Calculated properties

With r2SCAN, we obtain for the (312) surface of K2HgGeSe4 (I-42m) a γ_surf of 0.33 J m⁻².

With r2SCAN, we obtain for Gd2CoSn4 (Amm2) (remark: the magnetic order is undecided) a maximum atomic magnetic moment μ_max of 7.19 μB, a μ_0M_s of 0.00 T and a Fermi-level spin polarization magnitude of 0.00 %.

Calculations on BaCdOSe (Cmcm) with r2SCAN yield a G of 22 GPa and a modulus of elasticity in tension of 59 GPa.

Calculations on MnSe6Ti3 (R-3) with r2SCAN+rVV10 yield an atomic volume of 20.7 Å³ per atom.